First-principles data

Formula	Space group	Case	Method	Remark	Isotropic ²⁹Si hyperfine coupling a [MHz]	Axial ²⁹Si hyperfine coupling b (A∥ = a + 2b) [MHz]
diamond cubic silicon	Fd-3m, No. 227	complex of substitutional Pt and an interstitial Li atom, charge 0, spin 1/2, about C1 symmetry, nucleus: Si with 1 Pt at 2.34 Å, 3 Si at 2.37 to 2.38 Å and 1 Li at 2.66 Å, 2.34 Å from the atom with the most spin	HSE06	the ground state is unsure; rough, as it's sensitive to the k-mesh; the isotropic part lacks core polarization	26.0	1.36
beta-silicon carbide	-	complex of a B dopant on a C site and a B dopant on a Si site, 3C polytype, charge +1, spin 1/2, about Cs symmetry, nucleus: Si with 3 C at 1.87 to 1.90 Å and 1 B at 1.93 Å, 1.93 Å from the atom with the most spin	DD-PBE0 on HSE06 geometries	probably depends on the cell's size; the isotropic part lacks core polarization	14.9	0.57